Relaxed structures from a DFT study of Rh on C's site in C (Fd-3m)

They can include metastable forms, forms that only their symmetry keeps from distorting, and reference structures, such as a clean host or a free molecule. Many lattices were held, and may come from another functional. Learned potentials proposed many of the starting structures, and made any amorphous part.

A supercell with the defect (215 C and 1 Rh atoms, charge -1), relaxed in r2SCAN:
216
Lattice="0 0 10.6793 0 -10.6793 0 10.6793 0 0" pbc="T T T"
C 4.283 -6.953 0.276
C 1.977 -4.646 0.324
C 7.583 -10.253 0.446
C 0.443 -10.234 0.444
C 4.011 -10.244 0.443
C 2.235 -8.467 0.445
C 9.345 -8.457 0.444
C 0.431 -6.665 0.447
C 7.574 -6.681 0.443
C 5.798 -4.904 0.445
C 9.336 -4.889 0.443
C 3.995 -3.1 0.447
C 7.564 -3.112 0.444
C 2.219 -1.326 0.443
C 5.787 -1.336 0.444
C 9.329 -1.319 0.446
C 5.857 -8.526 0.452
C 0.377 -3.047 0.45
Rh 3.136 -5.806 1.114
C 3.122 -9.352 1.336
C 6.716 -9.386 1.332
C 10.226 -9.353 1.336
C 4.981 -7.651 1.315
C 1.309 -7.587 1.35
C 8.459 -7.568 1.336
C 6.682 -5.792 1.336
C 10.225 -5.777 1.338
C 4.917 -3.979 1.35
C 8.449 -4.001 1.336
C 1.25 -3.919 1.322
C 3.107 -2.215 1.338
C 6.683 -2.216 1.336
C 10.197 -2.187 1.332
C 1.332 -0.44 1.336
C 4.898 -0.449 1.336
C 8.455 -0.446 1.333
C 2.226 -10.235 2.226
C 5.795 -10.246 2.225
C 9.341 -10.238 2.225
C 0.425 -8.474 2.225
C 4.019 -8.471 2.222
C 7.576 -8.465 2.225
C 5.801 -6.689 2.221
C 9.342 -6.674 2.227
C 0.426 -4.88 2.224
C 7.566 -4.896 2.226
C 2.21 -3.095 2.224
C 5.804 -3.094 2.225
C 9.333 -3.105 2.226
C 0.435 -1.323 2.226
C 4.004 -1.333 2.227
C 7.568 -1.332 2.225
C 2.121 -6.765 2.33
C 4.095 -4.791 2.33
C 1.333 -9.35 3.119
C 4.899 -9.354 3.115
C 8.458 -9.347 3.118
C 3.105 -7.585 3.131
C 6.684 -7.569 3.115
C 10.228 -7.566 3.12
C 1.308 -5.791 3.135
C 4.915 -5.775 3.131
C 8.454 -5.784 3.118
C 3.121 -3.978 3.134
C 6.68 -4.003 3.119
C 10.223 -4 3.117
C 1.33 -2.214 3.117
C 4.896 -2.218 3.12
C 8.45 -2.222 3.117
C 3.115 -0.444 3.118
C 6.677 -0.449 3.117
C 10.232 -0.441 3.118
C 0.444 -10.234 4.007
C 4.008 -10.239 4.008
C 7.566 -10.236 4.005
C 2.229 -8.474 4.023
C 5.787 -8.457 4.003
C 9.344 -8.456 4.008
C 0.423 -6.669 4.025
C 4.004 -6.674 4.003
C 7.569 -6.678 4.008
C 2.224 -4.894 4.005
C 5.804 -4.899 4.023
C 9.338 -4.892 4.009
C 0.442 -3.112 4.004
C 3.999 -3.093 4.025
C 7.564 -3.114 4.007
C 2.222 -1.329 4.009
C 5.786 -1.335 4.007
C 9.343 -1.334 4.005
C 3.115 -9.354 4.904
C 6.676 -9.346 4.893
C 10.236 -9.343 4.896
C 1.333 -7.565 4.901
C 4.895 -7.565 4.892
C 8.457 -7.566 4.896
C 3.114 -5.784 4.894
C 6.684 -5.785 4.903
C 10.223 -5.785 4.905
C 1.334 -4.004 4.893
C 4.895 -4.003 4.9
C 8.451 -4.003 4.897
C 3.115 -2.214 4.905
C 6.673 -2.226 4.896
C 10.232 -2.222 4.894
C 1.333 -0.442 4.897
C 4.896 -0.447 4.896
C 8.454 -0.445 4.895
C 2.226 -10.236 5.788
C 5.787 -10.237 5.782
C 9.345 -10.234 5.784
C 0.446 -8.453 5.787
C 4.007 -8.457 5.784
C 7.567 -8.457 5.782
C 2.225 -6.674 5.785
C 5.787 -6.677 5.784
C 9.343 -6.673 5.787
C 0.442 -4.893 5.785
C 4.004 -4.895 5.785
C 7.566 -4.896 5.788
C 2.223 -3.112 5.785
C 5.784 -3.116 5.787
C 9.342 -3.113 5.783
C 0.443 -1.332 5.783
C 4.003 -1.334 5.787
C 7.564 -1.336 5.784
C 1.335 -9.342 6.675
C 4.898 -9.349 6.669
C 8.457 -9.345 6.673
C 3.116 -7.565 6.675
C 6.679 -7.568 6.669
C 10.237 -7.564 6.675
C 1.334 -5.783 6.675
C 4.895 -5.786 6.675
C 8.455 -5.785 6.668
C 3.113 -4.004 6.675
C 6.672 -4.005 6.675
C 10.23 -4.001 6.67
C 1.331 -2.22 6.67
C 4.894 -2.227 6.675
C 8.452 -2.224 6.674
C 3.115 -0.446 6.668
C 6.675 -0.447 6.673
C 10.234 -0.442 6.674
C 0.446 -10.23 7.563
C 4.006 -10.246 7.551
C 7.567 -10.237 7.562
C 2.229 -8.455 7.564
C 5.792 -8.461 7.555
C 9.35 -8.454 7.562
C 0.445 -6.671 7.565
C 4.008 -6.678 7.563
C 7.577 -6.676 7.551
C 2.222 -4.892 7.565
C 5.785 -4.899 7.564
C 9.335 -4.893 7.553
C 0.438 -3.108 7.556
C 4.002 -3.115 7.565
C 7.56 -3.116 7.563
C 2.223 -1.325 7.553
C 5.784 -1.34 7.562
C 9.342 -1.333 7.562
C 3.123 -9.367 8.432
C 4.907 -7.577 8.439
C 8.461 -7.567 8.448
C 6.698 -5.792 8.432
C 10.216 -5.778 8.437
C 1.323 -3.993 8.442
C 8.449 -4.002 8.449
C 3.108 -2.206 8.437
C 4.897 -0.451 8.448
C 1.332 -0.439 8.449
C 6.68 -9.35 8.45
C 10.238 -9.341 8.454
C 1.34 -7.559 8.463
C 3.115 -5.785 8.46
C 4.889 -4.01 8.463
C 6.671 -2.229 8.454
C 10.229 -2.219 8.451
C 8.454 -0.445 8.452
C 2.227 -10.237 9.338
C 5.793 -10.249 9.338
C 9.348 -10.232 9.342
C 0.449 -8.45 9.348
C 4.015 -8.5 9.306
C 7.579 -8.462 9.338
C 5.831 -6.684 9.306
C 9.343 -6.673 9.339
C 0.404 -4.884 9.312
C 7.567 -4.897 9.338
C 2.214 -3.074 9.312
C 5.781 -3.119 9.348
C 9.331 -3.107 9.338
C 0.437 -1.322 9.338
C 4.003 -1.333 9.339
C 7.562 -1.338 9.342
C 2.236 -6.666 9.356
C 3.996 -4.906 9.356
C 4.915 -9.373 10.228
C 8.463 -9.35 10.231
C 1.339 -9.346 10.235
C 3.157 -7.63 10.203
C 6.703 -7.585 10.228
C 10.233 -7.561 10.235
C 4.96 -5.827 10.203
C 8.454 -5.785 10.232
C 1.274 -5.742 10.212
C 6.676 -4.008 10.235
C 10.208 -3.984 10.229
C 3.073 -3.944 10.212
C 1.315 -2.198 10.229
C 4.891 -2.223 10.235
C 8.447 -2.22 10.232
C 6.68 -0.453 10.231
C 3.115 -0.445 10.232
C 10.229 -0.438 10.232

A supercell with the defect (215 C and 1 Rh atoms, charge +1), relaxed in r2SCAN:
216
Lattice="0 0 10.6793 0 -10.6793 0 10.6793 0 0" pbc="T T T"
C 4.163 -6.832 0.287
C 2.065 -4.735 0.284
C 0.441 -10.238 0.444
C 4.007 -10.24 0.442
C 7.571 -10.241 0.444
C 2.227 -8.469 0.446
C 5.818 -8.487 0.438
C 9.341 -8.459 0.444
C 0.431 -6.673 0.447
C 7.57 -6.677 0.442
C 5.799 -4.897 0.446
C 9.339 -4.892 0.442
C 0.412 -3.082 0.439
C 4.003 -3.101 0.447
C 7.568 -3.111 0.444
C 2.222 -1.33 0.442
C 5.789 -1.332 0.444
C 9.338 -1.328 0.444
C 3.115 -9.353 1.335
C 6.69 -9.359 1.333
C 10.219 -9.359 1.336
C 1.295 -7.605 1.347
C 4.935 -7.605 1.322
C 8.454 -7.567 1.335
Rh 3.113 -5.781 1.337
C 6.683 -5.785 1.335
C 10.226 -5.785 1.335
C 1.294 -3.964 1.322
C 4.935 -3.965 1.347
C 8.454 -4.002 1.335
C 3.115 -2.216 1.335
C 6.69 -2.21 1.336
C 10.219 -2.21 1.334
C 1.332 -0.445 1.335
C 4.897 -0.445 1.335
C 8.454 -0.445 1.334
C 2.223 -10.24 2.227
C 5.789 -10.238 2.225
C 9.338 -10.241 2.226
C 0.412 -8.488 2.232
C 4.004 -8.469 2.223
C 7.568 -8.459 2.225
C 5.799 -6.673 2.223
C 9.339 -6.677 2.227
C 0.431 -4.897 2.223
C 7.57 -4.892 2.227
C 2.227 -3.101 2.223
C 5.818 -3.082 2.232
C 9.341 -3.111 2.225
C 0.441 -1.332 2.225
C 4.007 -1.33 2.227
C 7.572 -1.328 2.226
C 2.065 -6.836 2.385
C 4.166 -4.734 2.385
C 1.327 -9.36 3.123
C 4.896 -9.348 3.116
C 8.452 -9.348 3.117
C 6.679 -7.566 3.116
C 10.219 -7.572 3.123
C 8.454 -5.785 3.118
C 6.69 -3.997 3.123
C 10.23 -4.003 3.116
C 1.333 -2.221 3.116
C 4.902 -2.21 3.123
C 8.457 -2.221 3.117
C 3.115 -0.445 3.118
C 6.678 -0.443 3.117
C 10.231 -0.447 3.117
C 3.103 -7.605 3.155
C 1.294 -5.798 3.156
C 4.935 -5.773 3.155
C 3.128 -3.964 3.156
C 0.44 -10.242 4.01
C 4.006 -10.238 4.009
C 7.564 -10.234 4.006
C 2.218 -8.488 4.038
C 5.785 -8.455 4.004
C 9.338 -8.46 4.01
C 0.412 -6.681 4.038
C 4.003 -6.673 4.019
C 7.568 -6.675 4.009
C 2.227 -4.896 4.019
C 5.818 -4.888 4.038
C 9.341 -4.895 4.009
C 0.445 -3.115 4.004
C 4.011 -3.082 4.038
C 7.572 -3.11 4.01
C 2.225 -1.332 4.009
C 5.79 -1.328 4.01
C 9.345 -1.335 4.006
C 3.114 -9.359 4.91
C 6.675 -9.345 4.895
C 10.231 -9.347 4.898
C 1.327 -7.572 4.91
C 4.896 -7.566 4.899
C 8.452 -7.567 4.898
C 3.115 -5.785 4.903
C 6.69 -5.784 4.91
C 10.219 -5.786 4.91
C 1.333 -4.003 4.899
C 4.902 -3.997 4.91
C 8.457 -4.002 4.898
C 3.116 -2.21 4.91
C 6.678 -2.222 4.898
C 10.234 -2.224 4.895
C 1.332 -0.447 4.898
C 4.897 -0.443 4.898
C 8.454 -0.445 4.896
C 2.224 -10.241 5.791
C 5.786 -10.234 5.784
C 9.343 -10.236 5.786
C 0.44 -8.46 5.792
C 4.005 -8.459 5.788
C 7.564 -8.456 5.784
C 2.222 -6.677 5.79
C 5.789 -6.675 5.788
C 9.338 -6.676 5.791
C 0.441 -4.895 5.788
C 4.007 -4.892 5.79
C 7.572 -4.894 5.791
C 2.225 -3.111 5.788
C 5.79 -3.11 5.792
C 9.345 -3.113 5.784
C 0.444 -1.335 5.784
C 4.006 -1.328 5.791
C 7.566 -1.334 5.786
C 1.332 -9.348 6.677
C 4.897 -9.348 6.673
C 8.454 -9.346 6.675
C 3.115 -7.567 6.675
C 6.678 -7.567 6.673
C 10.231 -7.567 6.677
C 1.332 -5.785 6.675
C 4.897 -5.785 6.675
C 8.454 -5.785 6.675
C 3.115 -4.002 6.675
C 6.678 -4.002 6.677
C 10.231 -4.002 6.673
C 1.332 -2.221 6.673
C 4.897 -2.221 6.677
C 8.454 -2.224 6.675
C 3.115 -0.445 6.675
C 6.676 -0.445 6.675
C 10.233 -0.445 6.675
C 0.444 -10.234 7.565
C 4.006 -10.241 7.558
C 7.566 -10.236 7.563
C 2.225 -8.459 7.561
C 5.79 -8.46 7.558
C 9.345 -8.456 7.565
C 0.441 -6.675 7.561
C 4.007 -6.677 7.559
C 7.571 -6.676 7.558
C 2.222 -4.892 7.559
C 5.789 -4.894 7.561
C 9.338 -4.894 7.558
C 0.44 -3.11 7.557
C 4.005 -3.111 7.561
C 7.564 -3.113 7.565
C 2.224 -1.328 7.557
C 5.786 -1.335 7.565
C 9.343 -1.334 7.563
C 3.116 -9.359 8.44
C 4.903 -7.572 8.44
C 3.115 -5.785 8.446
C 6.69 -5.786 8.44
C 10.219 -5.784 8.44
C 1.327 -3.997 8.439
C 3.114 -2.21 8.439
C 6.678 -9.347 8.452
C 10.234 -9.345 8.454
C 1.333 -7.566 8.45
C 8.456 -7.567 8.451
C 4.896 -4.003 8.45
C 8.452 -4.002 8.451
C 6.675 -2.224 8.454
C 10.231 -2.222 8.451
C 1.332 -0.443 8.451
C 4.897 -0.447 8.451
C 8.454 -0.445 8.453
C 2.225 -10.238 9.34
C 5.79 -10.241 9.339
C 9.345 -10.234 9.343
C 0.445 -8.455 9.344
C 4.011 -8.487 9.312
C 7.572 -8.46 9.339
C 2.227 -6.673 9.33
C 5.818 -6.681 9.312
C 9.341 -6.675 9.34
C 0.412 -4.888 9.311
C 4.004 -4.897 9.33
C 7.568 -4.895 9.34
C 2.218 -3.082 9.311
C 5.785 -3.115 9.344
C 9.338 -3.11 9.339
C 0.44 -1.328 9.339
C 4.005 -1.332 9.34
C 7.564 -1.335 9.343
C 4.903 -9.359 10.226
C 1.333 -9.349 10.233
C 8.456 -9.348 10.232
C 3.128 -7.605 10.194
C 6.69 -7.572 10.227
C 10.23 -7.566 10.233
C 1.295 -5.773 10.194
C 4.935 -5.798 10.194
C 8.454 -5.785 10.232
C 3.103 -3.965 10.194
C 6.679 -4.003 10.233
C 10.219 -3.997 10.227
C 1.327 -2.21 10.227
C 4.896 -2.221 10.233
C 8.452 -2.221 10.232
C 3.115 -0.445 10.232
C 6.678 -0.447 10.232
C 10.231 -0.443 10.232
